First-principles data

| crystal | symmetry | case | method | density of states within about 0.4 eV of the Fermi level [states/eV per atom] |
|---|---|---|---|---|
| cubic Mo6AlSi | No. 200 | germanium substituting for silicon, 1 out of 4 | GGA-PBEsol | 0.484 |
| tetragonal BaFe2PAs | No. 107 | - | BLYP | 0.703 |
| trigonal NbSnSe4 | No. 164 | neutral selenium vacancy (next to 3 Sn), calculated in a cell of 24 atoms | PBE+D3(BJ) | 0.408 |
| orthorhombic PtAgCuIn | No. 47 | - | r²SCAN | 0.340 |